Calculations on the etch step (*Ge)(*GeF)GeF2 + HF(g) → (*Ge)GeF3 + *GeHF (HF breaking the Ge-Ge chain bond; once the site has reacted with 1 F2) on F-terminated Ge(110) (one F per surface Ge atom) (supercell cross-section 1.36 nm²) with rev-vdW-DF2//r²SCAN+rVV10 (remark: r2SCAN+rVV10 missed its lab check on barriers) yield an activation energy from the adsorbed state of 1.13 eV, a transition-state energy relative to the separated reactants of 0.75 eV and a reverse activation energy of 1.02 eV.
Calculations on the etch step (*Si)(*SiH)2Si• + CF4(g) → (*Si)(*SiH)2SiF + CF3(g) (the dangling bond taking F from CF4) on Si(110), with one H on each top Si atom (1.25 nm² cell) with r²SCAN+rVV10 (remark: this method missed its lab check on barriers; semilocal DFT tends to lower or remove radicals' barriers) yield an activation energy from the adsorbed state of 1.26 eV, a transition-state energy relative to the separated reactants of 1.12 eV, a transition-state energy relative to the adsorbed products of 1.60 eV and an overall activation energy (maximum energy rise from any state to any later state, desorption included) of 1.26 eV.
Calculations on the reaction O-GaMe2* + MeNH2 → O-GaMe(NHMe)* + CH4 (co-reactant's ligand exchange; following O-H* + GaMe3 → O-GaMe2* + CH4; the grafted Ga is bonded to one O and one OH of the surface) on OH-terminated α-cristobalite SiO2(101) with 4.9 OH nm⁻² as single silanols (slab area 1.63 nm² per cell) with HSE06-D3(BJ)//r²SCAN+rVV10 (remark: r2SCAN+rVV10 missed its lab check on barriers) yield an activation energy from the adsorbed state of 1.35 eV, a transition-state energy relative to the separated reactants of 0.13 eV and a transition-state energy relative to the adsorbed products of 0.63 eV.
Calculations on the ligand transfer F* + B(CH3)3 → CH3* + BF(CH3)2, which hands CH3 to a top Zr atom (originally bonded to 5 F and 3 O) on fluorinated (-111)-oriented slab of monoclinic ZrO2 with 18.0 × 10¹⁴ fluorine atoms per cm² (1.33 nm^2 surface supercell) with rev-vdW-DF2//r²SCAN+rVV10 (remark: r2SCAN+rVV10 missed its lab check on barriers; the starting site has a lower form; the surface is metastable, as it has a lower form) yield an activation energy from the adsorbed state of 1.28 eV, a transition-state energy relative to the separated reactants of 0.97 eV, an ETS − E_products(ads) of 0.31 eV and an overall energy barrier, desorption included (largest energy rise from any state to any later state) of 1.28 eV.
With HSE06-D3(BJ)//r²SCAN+rVV10 with a ωB97M-V cluster correction, we obtain for the etch step (*GeH)(*Si)2Si(OH) + HF(g) + H2O(g) → (*GeH)(*Si)2SiF + H2O(g) + H2O(g) (HF replacing OH, with H2O as the proton's relay) on Si0.5Ge0.5(100), with OH on each dimer's Si and H on its Ge, on alternate sides of the row (at the Si that starts bonded to O at 1.66, Si at 2.35, Si at 2.36 and Ge at 2.47 Å, whose 1.66 Å bond breaks, 1.22 nm² cell) (remark: r2SCAN+rVV10 missed its lab check on barriers; one random arrangement of the alloy; the saddle covers only part of the step) an activation energy from the adsorbed state of 0.74 eV, a transition-state energy relative to the separated reactants of -0.50 eV, a transition-state energy relative to the adsorbed products of 0.73 eV and an overall activation energy (maximum energy rise from any state to any later state, desorption included) of 0.86 eV.
Calculations on the etch step (*N)2(*NH)SiH + HF(g) + HF(g) → (*N)2SiHF···*NH2 + HF(g) (HF adding across the Si-N back bond (to *NH), with a second HF as the proton's relay) on β-Si3N4(0001) with 6.0 × 10¹⁴ Si-H and 6.0 × 10¹⁴ NH cm⁻² (supercell cross-section 1.50 nm²) with HSE06-D3(BJ)//r²SCAN+rVV10 with a CCSD(T) cluster correction (remark: r2SCAN+rVV10 missed its lab check on barriers) yield an activation energy from the adsorbed state of 0.68 eV, a transition-state energy relative to the separated reactants of -0.11 eV, a transition-state energy relative to the adsorbed products of 0.20 eV and an overall activation energy (maximum energy rise from any state to any later state, desorption included) of 0.91 eV.
With r²SCAN+rVV10, we obtain for the etch step (*O)SiF3 + H2O(g) → *OH + SiF3(OH)(g) (H2O breaking the last Si-O back bond; once the site has reacted with 2 HF; the site also has a dative bond to *NH2) on amorphous Si2N2O with 1.7 NH2, 3.4 OH and 3.4 NH per nm² (at the Si that starts bonded to F at 1.64, F at 1.64, F at 1.67, N at 1.74 and O at 1.77 Å, whose 1.77 Å bond breaks, 1.18 nm² cell) (remark: this method missed its lab check on barriers; a higher saddle may lie on the way; its edge-sharing tetrahedra may be unusually reactive; one patch of a glass that a learned potential made; one site of one small amorphous model; other bonds change too; the reference surface relaxed to a lower form; the surface is metastable, as it has a lower form) an activation energy from the adsorbed state of 1.66 eV, a transition-state energy relative to the separated reactants of 1.08 eV and a reverse barrier from an intermediate of 1.80 eV.
With HSE06-D3(BJ)//r²SCAN+rVV10, we obtain for the reaction Si3H8(g) → SiH(SiH3)2* + H* (dissociative adsorption; SiH(SiH3)2 goes to the Sn atom and H to the Ge atom) at the two atoms of one dimer (bare Ge and bare Sn) on 2×1 reconstruction of the clean Ge(001) surface (periodic surface cell, 2.56 nm²) (remark: r2SCAN+rVV10 missed its lab check on barriers; a lower path may exist; the saddle covers only part of the step) an activation energy from the adsorbed state of 0.56 eV and a transition-state energy relative to the separated reactants of -0.39 eV.
Calculations on the reaction SiHCl3(g) → SiHCl2* + Cl* (dissociative adsorption; SiHCl2 goes to the Ge atom and Cl to the Ga atom) at the two atoms of one dimer (bare Ge and bare Ga) on otherwise H-terminated Ge(001)-(2×1) (periodic surface cell, 2.56 nm²) with r²SCAN+rVV10 (remark: this method missed its lab check on barriers) yield an activation energy from the adsorbed state of 0.62 eV, a transition-state energy relative to the separated reactants of 0.13 eV, a reverse activation energy of 1.42 eV and an overall kinetic barrier (largest cumulative energy climb between any state and a later one) of 0.62 eV.
Calculations on the ligand transfer F* + SiCl(CH3)3 → Cl* + SiF(CH3)3, which hands Cl to a top Sc atom (originally bonded to 5 F) on ScF3(100) surface at its five-coordinated site (1.62 nm^2 surface supercell) with HSE06-D3(BJ)//r²SCAN+rVV10 (remark: r2SCAN+rVV10 missed its lab check on barriers) yield an activation energy from the adsorbed state of 0.81 eV, a transition-state energy relative to the separated reactants of -0.27 eV and an ETS − E_products(ads) of 0.92 eV.
With HSE06-D3(BJ)//r²SCAN+rVV10, we obtain for the reaction Si2H6(g) → SiH3* + SiH3* (dissociative adsorption; SiH3 goes to the In atom and SiH3 to the As atom) at two bonded surface atoms (bare In and bare As) on clean (110) face of InAs (periodic surface cell, 1.57 nm²) (remark: r2SCAN+rVV10 missed its lab check on barriers) an activation energy from the adsorbed state of 1.42 eV, a transition-state energy relative to the separated reactants of 0.65 eV, a reverse activation energy of 1.84 eV and an overall kinetic barrier (largest cumulative energy climb between any state and a later one) of 1.42 eV.
Calculations on the reaction Sn (second layer) + Ge (top layer) → Sn (top layer) + Ge (second layer) (direct exchange between the top two layers; the two bonded atoms swap places directly, with no adatom or vacancy to help) on adsorbate-free Ge-terminated Si(001) surface with 2×1 periodicity (periodic surface cell, 2.36 nm²) with rev-vdW-DF2//r²SCAN+rVV10 (remark: not checked against measurements; a bare dimer is flat rather than buckled in some state; its electronic state is in doubt; may be too high, as neighbouring dimers tilt alike at a saddle) yield a highest minimum-to-saddle barrier of 0.99 eV and a reverse activation energy, taken as the largest rise from a minimum to a saddle point of 1.23 eV.
Calculations on the reaction Si-N + HBr → Si-Br + H-N of one molecule with one Si-N bond in a-SiBCN containing 8 at.% H (Si28B24N54C8H10 cell) (for the bond with the lowest-energy transition state found) with r²SCAN+rVV10 (remark: barely checked against measurements; the glass is a bond-switching model; this glass's gap and easiest reactions may be those of defects; probably about 0.2 eV too low, to judge by coupled cluster on molecules; the molecule may have easier ways to react; the attacked bond doesn't fully break) yield an energy barrier relative to the most stable pre-reaction complex at the bond of 0.17 eV.
Calculations on the ligand transfer F* + CCl4 → Cl* + CFCl3, which hands Cl to the added Al atom (originally bonded to 5 F) on α-AlF3(01-12) plus one AlF3 unit (1.92 nm^2 surface supercell) with RPBE//r²SCAN+rVV10 (remark: r2SCAN+rVV10 missed its lab check on barriers; a higher saddle may lie on the way; the barrier may be largely the molecule's release from another site; the products lie above the transition state) yield an activation energy from the adsorbed state of 0.74 eV and a transition-state energy relative to the separated reactants of 1.18 eV.
With r²SCAN+rVV10, we obtain for the etch step *NH2 + *NH → *N + NH3(g) (NH3 forming from NH2 and a neighbouring NH; once the site has reacted with 3 HBr) on clean (001)-oriented β-Mo2N slab (1.44 nm^2 surface supercell) (remark: not checked against measurements; other bonds change too; r2SCAN+rVV10's magnetism here may be an artefact; the initial surface may have a lower form; the surface is metastable, as it has a lower form) an activation energy of 1.83 eV.
With HSE06-D3(BJ)//r²SCAN+rVV10, we obtain for the etch step CH2F2(g) → CH2F (on 1 La and 1 O) + F (on 3 La), with the surface's La-O formed (CH2F2 breaking its C-F bond) on bare hexagonal La2O3(0001) (1.20 nm² cell) (remark: not checked against measurements; a lower path may exist) an activation energy from the adsorbed state of 2.28 eV, a transition-state energy relative to the separated reactants of 1.90 eV, a reverse activation energy of 3.79 eV and an Ea,overall (largest value of later-state energy minus earlier-state energy) of 2.28 eV.
With rev-vdW-DF2 on r²SCAN+rVV10 geometries, we obtain for the reaction Ge-Ge + H2S → Ge-SH + H-Ge of one molecule with one Ge-Ge bond in GeSe glass (single site chosen for a low-energy TS: bond length 2.6 Å, Ge under attack bound to 2 Se and 1 Ge, departing Ge bound to 2 Se and 2 Ge with angles of 103°, 110° and 127° to that bond) (remark: barely checked against measurements; a learned potential made the glass; other bonds change too; probably about 0.2 eV too low, to judge by coupled cluster on molecules) an energy barrier relative to the most stable pre-reaction complex at the bond of 0.52 eV.
Calculations on the reaction O-H* + Sn(NEtMe)4 → O-Sn(NEtMe)3* + HNEtMe (first ligand exchange) on hydroxylated rutile SnO2 (110) surface with terminal and bridging OH densities of 4.7 and 4.7 nm⁻² respectively (periodic surface cell, 1.29 nm²) with r²SCAN+rVV10 (remark: this method missed its lab check on barriers; a barrierless path may exist; a lower path may exist; crowded by its periodic images; other bonds change too; sensitive to the slab's thickness) yield an activation energy from the adsorbed state of 0.00 eV, a transition-state energy relative to the separated reactants of -1.07 eV and a barrier for the back reaction of the adsorbed products of 0.92 eV.
With PBE0-D3(BJ) on r²SCAN+rVV10 geometries, we obtain for the reaction Si-H + H2S → Si-SH + H2 of one molecule with one Si-H bond in a-Si:H with C_H = 10 at.% (simulation cell: H12Si108) (single Si–H bond (1.49 Å) chosen for a low TS energy, attacked Si with 1 H and 3 Si neighbours, leaving H with 1 Si neighbours) (remark: barely checked against measurements; a learned potential made the glass; other bonds change too; probably about 0.2 eV too low, to judge by coupled cluster on molecules) an energy barrier relative to the most stable pre-reaction complex at the bond of 1.59 eV.
With ωB97M-V//r²SCAN+rVV10, we obtain for the ligand transfer F* + NbCl5 → Cl* + NbFCl4, which hands Cl to a top La atom (originally bonded to 9 F) on LaF3(0001) (1.33 nm^2 surface supercell) (remark: r2SCAN+rVV10 missed its lab check on barriers; a higher saddle may lie on the way; a lower path may exist) an activation energy from the adsorbed state of 0.85 eV, a transition-state energy relative to the separated reactants of -1.00 eV and an ETS − E_products(ads) of 0.21 eV.
Calculations on the reaction Hf-O + NH3 → Hf-NH2 + H-O of one molecule with one Hf-O bond in Hf2Si2O5N2 glass (for one 2.02 Å Hf–O bond chosen for its low-energy transition state, attacked Hf coordinated by 6 O, leaving O by 2 Hf, Hf–O–Hf angle 104°) with r²SCAN+rVV10 (remark: barely checked against measurements; a learned potential made the glass; other bonds change too; probably about 0.2 eV too low, to judge by coupled cluster on molecules; the search is unsure in glasses with a metal; includes the molecule's move from another atom, where it may react more easily) yield an energy barrier relative to the most stable pre-reaction complex at the bond of 0.34 eV.
Calculations on the etch step *HfF4 + *O + HF(g) + HF(g) → *HfF4-F + *O-H + HF(g) (HF splitting its H-F bond over HfF4 and O, with a second HF as the proton's relay) on fluorinated (-111)-oriented slab of monoclinic HfO2 with 18.3 × 10¹⁴ fluorine atoms per cm² (initial bond lengths at one Hf site: Hf–O 1.96, 1.98, 2.22 Å, Hf–F 2.01, 2.05, 2.14, 2.34 Å, cell area 1.31 nm²) with r²SCAN+rVV10 (remark: not checked against measurements; the surface is metastable, as it has a lower form) yield an activation energy from the adsorbed state of 1.26 eV and a transition-state energy relative to the separated reactants of -0.11 eV.
Calculations on the etch step CHF3(g) → CF2 (near the surface, with no covalent bond to it) + F (on 2 Ga) + H (on 1 O) (CHF3 breaking its C-F bond) on pristine (010) facet of β-phase Ga2O3 (supercell cross-section 1.37 nm²) with RPBE//r²SCAN+rVV10 (remark: not checked against measurements; other bonds change too; the surface is metastable, as it has a lower form) yield an activation energy from the adsorbed state of 0.83 eV, a transition-state energy relative to the separated reactants of 0.84 eV and a reverse activation energy of 0.38 eV.
With r²SCAN+rVV10, we obtain for the reaction O-H* + SiH(NMe2)3 → O-SiH(NMe2)2* + HNMe2 (first ligand exchange) on hydroxylated wurtzite ZnO(0001) (5.6 bridging OH nm⁻²) (periodic surface cell, 1.08 nm²) (remark: this method missed its lab check on barriers; a higher saddle may lie on the way; a more strongly bound state lies off this path; the polar slab has an unscreened field) an activation energy from the adsorbed state of 0.81 eV.
With r²SCAN+rVV10, we obtain for the reaction O-GaEt2* + H2O → O-GaEt(OH)* + C2H6 (co-reactant's ligand exchange; following O-H* + GaEt3 → O-GaEt2* + C2H6; the grafted Ga is bonded to one O and one OH of the surface) on hydroxylated α-Al2O3(0001) surface with 15.3 nm⁻² of bridging OH (slab area 1.37 nm² per cell) (remark: this method missed its lab check on barriers) an activation energy from the adsorbed state of 1.10 eV, a transition-state energy relative to the separated reactants of 0.37 eV and a transition-state energy relative to the adsorbed products of 1.81 eV.
Calculations on the reaction Al(CH3)3(g) → Al(CH3)2* + CH3* (dissociative adsorption) at the two atoms of one dimer (bare As and bare As) on clean AlAs(001)-c(4×4)β (the dimer is the middle one of its block, 1.28 nm² cell) with r²SCAN+rVV10 (remark: this method missed its lab check on barriers) yield an activation energy from the adsorbed state of 1.39 eV, a transition-state energy relative to the separated reactants of 0.75 eV, a reverse activation energy of 1.92 eV and an overall kinetic barrier (largest E_later − E_earlier over all pairs of states) of 1.39 eV.
Calculations on the reaction SiH4(g) + H* → SiH3* + H2(g) (exchange with a surface group; the molecule's H atom bonds to the surface group's H atom, and the rest of the molecule stays on the surface) at a surface N atom on H/InN(000-1) (0.75 ML H coverage, 1.30 nm² surface cell) with HSE06-D3(BJ)//r²SCAN+rVV10 (remark: not checked against measurements) yield an activation energy from the adsorbed state of 0.88 eV, a transition-state energy relative to the separated reactants of 0.03 eV, a barrier for the back reaction of the adsorbed products of 0.59 eV and an overall activation energy, largest rise from any state to a later one, with desorption included of 0.88 eV.
With HSE06-D3(BJ)//r²SCAN+rVV10, we obtain for the reaction AsH3(g) → AsH2* + H* (dissociative adsorption; AsH2 goes to the Ga atom and H to the Sb atom) at two bonded surface atoms (bare Ga and bare Sb) on clean (110) face of GaSb (periodic surface cell, 1.58 nm²) (remark: r2SCAN+rVV10 missed its lab check on barriers) an activation energy from the adsorbed state of 1.15 eV, a transition-state energy relative to the separated reactants of 0.33 eV and a reverse activation energy of 0.71 eV.
Calculations on the reaction PH2C(CH3)3(g) → PHC(CH3)3* + H* (dissociative adsorption; PHC(CH3)3 goes to the Ga atom and H to the As atom) at two bonded surface atoms (bare Ga and bare As) on clean GaAs(111)A-(2×2) surface (periodic surface cell, 1.66 nm²) with HSE06-D3(BJ)//r²SCAN+rVV10 (remark: r2SCAN+rVV10 missed its lab check on barriers) yield an activation energy from the adsorbed state of 1.43 eV, a transition-state energy relative to the separated reactants of 0.34 eV and a reverse activation energy of 0.91 eV.
With rev-vdW-DF2//r²SCAN+rVV10, we obtain for the reaction O-InMe2* + OH → O-InMe(OH)* + Me (ligand's substitution by a radical; following O-H* + InMe3 → O-InMe2* + CH4; the grafted In is bonded to one O and one OH of the surface) on bixbyite In2O3(111) with a bridging hydroxyl coverage of 3.4 OH/nm² (periodic surface cell, 1.78 nm²) (remark: not checked against measurements; a barrierless path may exist; a lower path may exist; the surface has already gained unpaired spins) an activation energy from the adsorbed state of 0.06 eV.
Calculations on the reaction Br* + H* → HBr (ligand's removal by adsorbed hydrogen; following HBr → Br* + H*) on bare Cu(111) facet (periodic surface cell, 0.88 nm²) with rev-vdW-DF2//r²SCAN+rVV10 (remark: not checked against measurements; no saddle was found) yield an activation energy of 1.55 eV.
Calculations on the reaction O-Ti(NMe2)3* + H2O → O-Ti(NMe2)2(OH)* + HNMe2 (co-reactant's ligand exchange; following O-H* + Ti(NMe2)4 → O-Ti(NMe2)3* + HNMe2; the grafted Ti is bonded to two O and one OH of the surface) on OH-terminated amorphous Ta2O5 (4.7 OH/nm²) (periodic surface cell, 1.27 nm²) with HSE06-D3(BJ)//r²SCAN+rVV10 (remark: r2SCAN+rVV10 missed its lab check on barriers; a barrierless path may exist; a higher saddle may lie on the way; a lower path may exist; one patch of a glass that a learned potential made; other bonds change too) yield an activation energy from the adsorbed state of 0.40 eV, a transition-state energy relative to the separated reactants of -0.43 eV and a barrier for the back reaction of the adsorbed products of 0.61 eV.